Simulation summary

Task: estimate the PBE result for ZnMgSSe [P3m1, no. 156].
Answer: harmonic mean of the directional hole effective masses 0.461 m_0

Task: estimate the PBEsol+D3(BJ) result for K<sub>2</sub>SeBr<sub>6</sub> (potassium hexabromoselenate) [Fm-3m, no. 225] (-1% uniaxial strain along [110]) (remark: doubtful).
Answer: harmonic mean of the directional hole effective masses 0.836 m_0